DFT results

According to PBEsol on HSE06 geometries, a hydrogen–zinc defect pair (H_i–Zn_Al) in alpha-Al2O3 (R-3c, rhombohedral) (charge -1, spin 1/2, about C3 symmetry, nucleus: Al with 6 O at 1.88 to 1.97 Å and 1 H at 1.95 Å, 1.95 Å from the atom with the most spin) (remark: this charge is never the stable one; the isotropic part lacks core polarization) has an isotropic component of the aluminum-27 hyperfine interaction of -15.1 MHz and a b(²⁷Al) = (A_∥ − A_iso)/2 of 2.74 MHz.

At the DD-PBE0 on HSE06 geometries level, a titanium–germanium defect pair (TiAl–GeAl) in wurtzite AlN (charge +1, spin 1/2, about Cs symmetry, nucleus: Al with 4 N at 1.87 to 1.90 Å, 2.97 Å from the atom with the most spin, mean of 2 alike) (remark: the isotropic part lacks core polarization) shows an isotropic component of the aluminum-27 hyperfine interaction of 4.62 MHz and a b(²⁷Al) = (A_∥ − A_iso)/2 of 0.68 MHz.